Calculated properties

amorphous LaAlO3, reaction La-O + HF → La-F + H-O of one molecule with one La-O bond, at one 2.22 Å bond picked for a low product, with the attacked La bonded to 6 O, and the leaving O to 3 La at angles of 118° and 127° to the bond | r2SCAN+rVV10 (remark: a learned potential made the glass; other bonds change too; the molecule falls apart with no barrier; the attacked bond doesn't fully break) | ΔE$_{ZPE}$ for the reaction (starting from the free gas and the empty glass) 0.11 eV
otherwise clean Si(001)-2×1, reaction SiH2Cl* → SiHCl* + H* (decomposition of an adsorbed fragment; the group's H moves to a surface Si atom that is three or more bonds from its site, and its Si atom bonds to a surface Si atom that is two bonds from its site) at the two atoms of one dimer (Si-SiH2Cl and Ge-Cl), 2.36 nm² cell | r2SCAN+rVV10 (remark: a bare dimer is flat rather than buckled in some state) | ZPE(final state) − ZPE(initial state) 0.01 eV
Si(111) with one H on each top Si atom, etch step (*Si)GeH3 → *SiH + GeH2(g) (GeH2 leaving), 1.15 nm² cell | r2SCAN+rVV10 | ZPVE correction to the reaction energy to the isolated products -0.13 eV
non-crystalline AlN, reaction Al-N + HF → Al-F + H-N of one molecule with one Al-N bond, at one 2.04 Å bond picked for a low transition state, with the attacked Al bonded to 4 N, and the leaving N to 4 Al at angles of 87°, 114° and 116° to the bond | r2SCAN+rVV10 (remark: a learned potential made the glass; the molecule falls apart with no barrier) | ΔE$_{ZPE}$ for the reaction (starting from the free gas and the empty glass) 0.13 eV
β-Si$_3$N$_4$(0001) surface with 6.0 NH$_2$/nm² and 6.0 NH/nm², reaction N-SiH(NMe2)2* + H → N-Si(NMe2)2* + H2 (hydrogen abstraction by a radical; following N-H* + SiH(NMe2)3 → N-SiH(NMe2)2* + HNMe2; the grafted Si is bonded to one NH of the surface), 1.50 nm² cell | r2SCAN+rVV10 | ZPE(separated products) − ZPE(separated reactants) 0.02 eV
bare Ir(111), etch step XeF2(g) → F (on 1 Ir) + XeF (on 1 Ir) (XeF2 breaking its Xe-F bond), 1.02 nm² cell | r2SCAN+rVV10 | zero-point contribution to the reaction energy, referenced to the separated reactants and taken to the product 0.00 eV
clean ($\bar{1}$11) facet of m-HfO$_2$, etch step *HfCl + HCl(g) → *HfCl-Cl + H (on 1 O) (HCl splitting its H-Cl bond; once the site has reacted with 1 HCl), 1.31 nm² cell | r2SCAN+rVV10 (remark: other bonds change too; the product isn't quite the equation's) | zero-point contribution to the reaction energy, referenced to the separated reactants and taken to the product 0.14 eV
hydrogen-passivated germanium (110) surface, reaction BH3(g) + H* → BH2* + H2(g) (exchange with a surface group; the two bonds swap partners) at a surface Ge atom, 1.36 nm² cell | r2SCAN+rVV10 | ZPE(separated products) − ZPE(separated reactants) -0.06 eV
unpassivated TiN(100) surface, reaction Sn(NMe2)4 → Sn(NMe2)3* + NMe2* (dissociative adsorption), 1.16 nm² cell | r2SCAN+rVV10 | ΔE$_{ZPE}$ of the product state, referenced to the separated reactants -0.02 eV
bare Ru(0001), reaction SiH2* → SiH* + H* (further dissociation; following SiH4 → SiH3* + H* and then SiH3* → SiH2* + H*; the grafted Si is bonded to three Ru of the surface), 1.01 nm² cell | r2SCAN+rVV10 (remark: a ligand had already left the adsorbed group, unlike in the equation; the starting fragment isn't quite the equation's) | ZPE(final state) − ZPE(initial state) -0.03 eV
a-SiN:H ([H] = 20 at.%, cell composition Si$_{44}$N$_{62}$H$_{26}$), reaction Si-H + H2 → Si-H + H2 of one molecule with one Si-H bond, at one 1.47 Å bond picked for a low product, with the attacked Si bonded to 1 H and 3 N, and the leaving H to 1 Si | r2SCAN+rVV10 (remark: the glass is a bond-switching model; an exchange, so it measures only a rearrangement of the glass) | ZPE correction to the reaction energy (relative to the free gas and the empty glass, by-product removed to the gas phase) 0.00 eV
fluorinated (111)-oriented slab of bixbyite In$_2$O$_3$ with 10.1 × 10¹⁴ fluorine atoms per cm², etch step *InF4 + *O + HF(g) + HF(g) → *InF4-F + *O-H + HF(g) (HF splitting its H-F bond over InF4 and O, with a second HF as the proton's relay), 1.78 nm² cell | r2SCAN+rVV10 (remark: the surface has many forms, and lower ones may exist) | ZPVE correction to ΔE$_{rxn}$ (separated products relative to separated reactants) 0.10 eV
OH-terminated amorphous SiO$_2$ (4.1 OH/nm²), reaction O-H* + O-SiH2(NEt2)* → (O)2SiH2* + HNEt2 (later ligand exchange; following O-H* + SiH2(NEt2)2 → O-SiH2(NEt2)* + HNEt2; the grafted Si is bonded to one O of the surface), 1.45 nm² cell | r2SCAN+rVV10 (remark: may be largely strain; one patch of a glass that a learned potential made) | zero-point correction to ΔE$_{rxn}$, to the separated products 0.01 eV
otherwise hydrogen-covered (0001) face of 4H-SiC with bilayer steps, reaction Cl* + H* → HCl(g) (recombinative desorption) at two neighbouring atoms of a step's edge (C-Cl and C-H), 2.62 nm² cell | r2SCAN+rVV10 | zero-point correction to ΔE$_{rxn}$, to the separated products -0.18 eV
clean Si(001)-2×1, strained by +3.0% in its plane, with its top layer of As, reaction 2 As (top layer) → As2(g) + a dimer vacancy (desorption of a group V dimer) at the two atoms of one dimer (bare As and bare As), 2.51 nm² cell | r2SCAN+rVV10 (remark: for the first to leave a perfect terrace) | zero-point correction to ΔE$_{rxn}$, to the separated products -0.07 eV